Calculated properties

We ran PBEsol on r2SCAN+rVV10 geometries on Be-substituted rocksalt MgO (4 Be_Mg per 16-f.u. cell) (one quasi-random atomic arrangement, (111) film strained 0% along both in-plane directions, symmetry P1, pseudo-cubic axes a, b, c from shortest to longest) (remark: this method missed its lab check; for one orientation of the dopants) and found that its optical permittivity along a is 3.17, its optical permittivity along b is 3.18 and its optical permittivity along c is 3.17.
When the 8-formula-unit BaTiO3 perovskite supercell with 5 Hf substituted for Ti (one quasi-random cell, stress-free, space group Amm2, pseudocubic axes a ≤ b ≤ c) is calculated with GGA-PBEsol (remark: the same calculation in PBEsol on the r2SCAN+rVV10 structure missed its lab check; its symmetry isn't settled), the optical permittivity along a is 5.20, the optical permittivity along b is 5.05 and the optical permittivity along c is 5.05.
We ran PBEsol on r2SCAN+rVV10 geometries on perovskite NdAlO3 (stress-free, space group R-3c, pseudocubic axes a ≤ b ≤ c) (remark: this method missed its lab check; functionals give different space groups) and found that its optical permittivity along a is 4.62, its optical permittivity along b is 4.62 and its optical permittivity along c is 4.62.
When TiO2 (structure type: anatase) (film orientation: (101), biaxial strain: -0.5%, space group: C2/m, axes: ideal anatase cell) is calculated with GGA-PBEsol (remark: the same calculation in PBEsol on the r2SCAN+rVV10 structure missed its lab check), the optical permittivity along a is 6.81, the optical permittivity along b is 6.91 and the optical permittivity along c is 6.26.
When Sr3Ti2O7 (Ruddlesden-Popper) ((001) film coherently strained by 0% in plane, I4/mmm, undistorted RP cell frame with a ≤ b) is calculated with PBEsol on r2SCAN+rVV10 geometries (remark: this method missed its lab check), the optical permittivity along a is 5.54, the optical permittivity along b is 5.54 and the optical permittivity along c is 5.26.
When AgNbO3 in its perovskite form (fully relaxed, P21/c, pseudocubic setting, a ≤ b ≤ c) is calculated with GGA-PBEsol (remark: the same calculation in PBEsol on the r2SCAN+rVV10 structure missed its lab check), the optical permittivity along a is 7.47, the optical permittivity along b is 7.47 and the optical permittivity along c is 7.01.
When a rutile cell of 8 TiO2 formula units in which cerium replaces 4 of the titanium atoms (disorder modeled by one unstressed quasirandom cell, P1 space group, ideal rutile frame with b ≥ a) is calculated with LDA (remark: the same calculation in PBEsol on the r2SCAN+rVV10 structure missed its lab check; the rutile cell is partly reconstructed), the optical permittivity along a is 6.56, the optical permittivity along b is 6.73 and the optical permittivity along c is 7.76.
We ran LDA on rutile-structured TiO2 with Al-for-Ti and F-for-O substitutions (1 and 1, respectively, per 8-f.u. supercell) (fully strained (110) epilayer on SnO2, lowest-energy configuration sampled, SG P1, axes as in ideal rutile, a ≤ b) (remark: the same calculation in PBEsol on the r2SCAN+rVV10 structure missed its lab check) and found that its optical permittivity along a is 6.06, its optical permittivity along b is 5.93 and its optical permittivity along c is 6.17.
When a perovskite SrHfO3 supercell of 8 formula units with 1 Sr replaced by Hf and another 1 Sr removed (lowest arrangement found, stress-free, space group Pmm2, pseudocubic axes a ≤ b ≤ c) is calculated with LDA (remark: the same calculation in PBEsol on the r2SCAN+rVV10 structure missed its lab check), the optical permittivity along a is 4.50, the optical permittivity along b is 4.40 and the optical permittivity along c is 4.44.
When SrTiO3 perovskite (2 Ta_Ti + 1 Sr vacancy per 8 f.u.) (minimum-energy configuration among those sampled, fully optimized, P2 symmetry, a ≤ b ≤ c in pseudocubic notation) is calculated with PBEsol on r2SCAN+rVV10 geometries (remark: this method missed its lab check), the optical permittivity along a is 5.93, the optical permittivity along b is 5.99 and the optical permittivity along c is 5.70.
We ran GGA-PBEsol on anatase TiO2 with 2 Lu for Ti and 1 O vacancy in 12 formula units (lowest arrangement found, stress-free, space group P1, the ideal anatase cell's axes a ≤ b) (remark: the same calculation in PBEsol on the r2SCAN+rVV10 structure missed its lab check) and found that its optical permittivity along a is 5.80, its optical permittivity along b is 5.24 and its optical permittivity along c is 5.33.
When the 8-formula-unit BaTiO3 perovskite supercell with 2 Zr substituted for Ti (Cm structure, one quasi-random supercell, no external stress, pseudo-cubic axes a, b, c from shortest to longest) is calculated with PBEsol on r2SCAN+rVV10 geometries (remark: this method missed its lab check), the optical permittivity along a is 5.60, the optical permittivity along b is 5.60 and the optical permittivity along c is 5.29.
When a superlattice built from repeated rutile TiO2/GeO2 (100) bilayers (1/3 cation-layer period, stress-free, P2/m symmetry, axes of the parent rutile cell) is calculated with PBEsol on r2SCAN+rVV10 geometries (remark: this method missed its lab check), the optical permittivity along a is 4.89, the optical permittivity along b is 4.88 and the optical permittivity along c is 5.69.
When the 8-formula-unit SrZrO3 perovskite supercell with 2 Ca substituted for Sr (1 SQS cell, unstressed, sp. gr. P21/m, a_pc ≤ b_pc ≤ c_pc) is calculated with PBEsol on r2SCAN+rVV10 geometries (remark: this method missed its lab check), the optical permittivity along a is 4.65, the optical permittivity along b is 4.67 and the optical permittivity along c is 4.71.
We ran GGA-PBEsol on TiO2 in the anatase structure with Ti-site substitution of 1 Si per 8 f.u. (film orientation: (101), biaxial strain: 0%, space group: P-42m, axes: ideal anatase cell) (remark: the same calculation in PBEsol on the r2SCAN+rVV10 structure missed its lab check) and found that its optical permittivity along a is 6.40, its optical permittivity along b is 6.40 and its optical permittivity along c is 6.03.
We ran GGA-PBEsol on a rocksalt-structured MgO/CaO superlattice with (110) interfaces (alternating 1 and 1 cation layers, zero stress, space group P4/mmm, pseudocubic axes with a ≤ b) (remark: the same calculation in PBEsol on the r2SCAN+rVV10 structure missed its lab check) and found that its optical permittivity along a is 3.72, its optical permittivity along b is 3.72 and its optical permittivity along c is 3.68.
When a rutile TiO2 supercell (8 formula units) containing 1 oxygen vacancy and 2 Ga substituting for Ti (film orientation: (001), biaxial strain: 0%, space group: Cm, configuration: lowest in energy found, axes: ideal rutile cell with a ≤ b) is calculated with LDA (remark: the same calculation in PBEsol on the r2SCAN+rVV10 structure missed its lab check), the optical permittivity along a is 6.14, the optical permittivity along b is 6.14 and the optical permittivity along c is 7.02.
When Ga-doped anatase TiO2 with 1 Ga on the Ti sublattice and 1 Li at interstitial sites per 16 f.u. (minimum-energy configuration among those examined, symmetry C2, at zero applied stress, ideal anatase axes ordered a ≤ b) is calculated with PBEsol on r2SCAN+rVV10 geometries (remark: this method missed its lab check), the optical permittivity along a is 6.62, the optical permittivity along b is 6.62 and the optical permittivity along c is 6.07.
When anatase TiO2 with 2 In for Ti and 1 O vacancy in 16 formula units (lowest arrangement found, stress-free, space group Pm, the ideal anatase cell's axes a ≤ b) is calculated with GGA-PBEsol (remark: the same calculation in PBEsol on the r2SCAN+rVV10 structure missed its lab check), the optical permittivity along a is 6.40, the optical permittivity along b is 5.97 and the optical permittivity along c is 5.84.
When rutile TiO2 with 1 Al for Ti and 1 interstitial Li in 16 formula units (lowest arrangement found, stress-free, space group Cm, the ideal rutile cell's axes a ≤ b) is calculated with LDA (remark: the same calculation in PBEsol on the r2SCAN+rVV10 structure missed its lab check; the rutile cell can't hold a distortion that may lower it), the optical permittivity along a is 6.70, the optical permittivity along b is 6.71 and the optical permittivity along c is 8.08.
When a rutile cell of 8 TiO2 formula units in which tellurium replaces 3 of the titanium atoms (disorder modeled by one unstressed quasirandom cell, C2 space group, ideal rutile frame with b ≥ a) is calculated with PBEsol on r2SCAN+rVV10 geometries (remark: this method missed its lab check), the optical permittivity along a is 6.18, the optical permittivity along b is 6.18 and the optical permittivity along c is 8.58.
We ran PBEsol on r2SCAN+rVV10 geometries on anatase TiO2 co-doped with 1 W on Ti and 2 N on O sites per 8 formula units (energetically most favorable arrangement found, no external stress, Cm space group, axes of the anatase parent cell with a ≤ b) (remark: this method missed its lab check) and found that its optical permittivity along a is 7.04, its optical permittivity along b is 7.57 and its optical permittivity along c is 6.64.
We ran LDA on a superlattice built from repeated rutile TiO2/HfO2 (100) bilayers (5/1 cation-layer period, stress-free, P2/m symmetry, axes of the parent rutile cell) (remark: the same calculation in PBEsol on the r2SCAN+rVV10 structure missed its lab check; the rutile cell can't hold a distortion that may lower it) and found that its optical permittivity along a is 6.95, its optical permittivity along b is 7.03 and its optical permittivity along c is 8.17.
We ran GGA-PBEsol on anatase TiO2 with 4 Ta_Ti + 1 Ti vacancy per 16 f.u. (minimum-energy configuration among those examined, symmetry C2, at zero applied stress, ideal anatase axes ordered a ≤ b) (remark: the same calculation in PBEsol on the r2SCAN+rVV10 structure missed its lab check) and found that its optical permittivity along a is 6.30, its optical permittivity along b is 6.30 and its optical permittivity along c is 5.78.